Calculated properties

According to DFT-r2SCAN, a neutral vacancy on the Zn sublattice (V_{Zn}) (14-fold site) in Pd4Zn2GaSn (P4/mmm) (cell size N_atoms = 32) has an average outward displacement of the defect's nearest neighbors of 0.005 Å and a largest atomic shift in the host crystal of 0.207 Å.

According to DFT-r2SCAN, a neutral Al-on-Sb antisite (next to 4 Ga) in Ga4AlSb5 (I-4) (30-atom cell) has an average outward displacement of the defect's nearest neighbors of -0.130 Å and a largest atomic shift in the host crystal of 0.143 Å.

At the DFT-r2SCAN level, a neutral vacancy on the Zn sublattice (V_{Zn}) (site 1 of 3) in FeIr3Zn2 (Cmmm) (cell size N_atoms = 36) shows an average outward displacement of the defect's nearest neighbors of -0.107 Å and a largest atomic shift in the host crystal of 0.136 Å.

According to DFT-r2SCAN, a neutral vacancy on the Ni sublattice (V_{Ni}) (7-fold site) in Hf2CoNi2Si4 (P3m1) (cell size N_atoms = 36) has an average outward displacement of the defect's nearest neighbors of -0.163 Å and a largest atomic shift in the host crystal of 0.534 Å.

At the DFT-r2SCAN level, neutral antisite Pt on the Pd sublattice (Pt_{Pd}) in FePt4PdP (P4/mmm) (cell size N_atoms = 28) (remark: not the ground state) shows an average outward displacement of the defect's nearest neighbors of 0.000 Å and a largest atomic shift in the host crystal of 0.021 Å.

According to DFT-r2SCAN, a neutral vacancy on the F sublattice (V_{F}) in Rb2MgMnF6 (Fm-3m) (cell size N_atoms = 40) has an average outward displacement of the defect's nearest neighbors of -0.027 Å and a largest atomic shift in the host crystal of 0.099 Å.

According to DFT-r2SCAN, a neutral vacancy on the Fe sublattice (V_{Fe}) (site 1 of 5) in Fe4Ni3 (P-1) (cell size N_atoms = 28) has an average outward displacement of the defect's nearest neighbors of -0.042 Å and a largest atomic shift in the host crystal of 0.123 Å.

At the DFT-r2SCAN level, a neutral vacancy on the Sc sublattice (V_{Sc}) (3-fold site) in Sc6InS4 (P2_1/m) (cell size N_atoms = 44) shows an average outward displacement of the defect's nearest neighbors of -0.007 Å and a largest atomic shift in the host crystal of 0.280 Å.

According to DFT-PBEsol, neutral antisite Au on the Ni sublattice (Au_{Ni}) (next to 2 Au and 10 Ni) in Ni8Au (I4/mmm) (cell size N_atoms = 27) has an average outward displacement of the defect's nearest neighbors of 0.048 Å and a largest atomic shift in the host crystal of 0.074 Å.

According to DFT-r2SCAN, a neutral C vacancy (next to 3 Si and 1 Sn) in Sn2Si5C2Ge5 (P1) (28-atom cell) has an average outward displacement of the defect's nearest neighbors of -0.124 Å and a largest atomic shift in the host crystal of 1.718 Å.

At the DFT-HSE06 level, a neutral vacancy on the O sublattice (V_{O}) (3-fold site) in CaSn2O5 (Cmcm) (cell size N_atoms = 48) shows an average outward displacement of the defect's nearest neighbors of -0.093 Å and a largest atomic shift in the host crystal of 0.506 Å.

At the DFT-r2SCAN level, a neutral In vacancy in YSc2InN (P4/mmm) (30-atom cell) shows an average outward displacement of the defect's nearest neighbors of 0.009 Å and a largest atomic shift in the host crystal of 0.186 Å.

According to r²SCAN+D3(BJ), neutral antisite Ti on the Hf sublattice (Ti_{Hf}) (site 1 of 2) in ordered Hf0.4Zr0.4Ti0.2Se2 (P3m1) (cell size N_atoms = 45) has an average outward displacement of the defect's nearest neighbors of -0.075 Å and a largest atomic shift in the host crystal of 0.078 Å.

According to DFT-r2SCAN, a neutral vacancy on the Br sublattice (V_{Br}) (site 2 of 2) in ordered AgBr0.75I0.25 (I-42m) (cell size N_atoms = 32) has an average outward displacement of the defect's nearest neighbors of -0.938 Å and a largest atomic shift in the host crystal of 0.939 Å.

According to DFT-HSE06, a neutral Se vacancy (site 2 of 6) in KP2BiSe6 (P21) (40-atom cell) has an average outward displacement of the defect's nearest neighbors of -0.389 Å and a largest atomic shift in the host crystal of 0.398 Å.

At the DFT-r2SCAN level, neutral antisite Se on the Pb sublattice (Se_{Pb}) (site 1 of 2) in Pb4SnSe5 (C2/m) (cell size N_atoms = 30) shows an average outward displacement of the defect's nearest neighbors of 0.086 Å and a largest atomic shift in the host crystal of 0.268 Å.

At the DFT-r2SCAN level, neutral antisite As on the Al sublattice (As_{Al}) (site 2 of 3) in ordered Ga0.625Al0.375P0.625As0.375 (Pm) (cell size N_atoms = 32) shows an average outward displacement of the defect's nearest neighbors of 0.094 Å and a largest atomic shift in the host crystal of 0.127 Å.

According to DFT-r2SCAN, a neutral vacancy on the Al sublattice (V_{Al}) in Hf2Zr2Al3 (Cmmm) (cell size N_atoms = 28) has an average outward displacement of the defect's nearest neighbors of 0.006 Å and a largest atomic shift in the host crystal of 0.076 Å.

At the DFT-r2SCAN level, a neutral Fe-on-Ga antisite (next to 4 Fe, 9 Ga and 1 Sc) in ScFe5Ga7 (Imm2) (26-atom cell) shows an average outward displacement of the defect's nearest neighbors of -0.038 Å and a largest atomic shift in the host crystal of 0.090 Å.

According to DFT-r2SCAN, a neutral Al vacancy (12-fold site) in CoAl3 (P-3m1) (36-atom cell) has an average outward displacement of the defect's nearest neighbors of -0.033 Å and a largest atomic shift in the host crystal of 0.039 Å.

At the r²SCAN+rVV10 level, a neutral vacancy on the Mo sublattice (V_{Mo}) (site 3 of 3) in ZrMo3S6Te2 (P3m1) (cell size N_atoms = 36) shows an average outward displacement of the defect's nearest neighbors of 0.022 Å and a largest atomic shift in the host crystal of 0.202 Å.

At the DFT-r2SCAN level, a neutral Ta-on-Mo antisite (next to 8 Mo) in Ta3Mo5 (P4/mmm) (32-atom cell) shows an average outward displacement of the defect's nearest neighbors of 0.024 Å and a largest atomic shift in the host crystal of 0.024 Å.

At the DFT-HSE06 level, a neutral vacancy on the Sn sublattice (V_{Sn}) (site 2 of 2) in Pb3Sn2S4Se (Imm2) (cell size N_atoms = 30) shows an average outward displacement of the defect's nearest neighbors of 0.200 Å and a largest atomic shift in the host crystal of 0.318 Å.

According to DFT-r2SCAN, a neutral La vacancy in La2Rh4AgSb3 (P-4m2) (30-atom cell) has an average outward displacement of the defect's nearest neighbors of -0.014 Å and a largest atomic shift in the host crystal of 0.169 Å.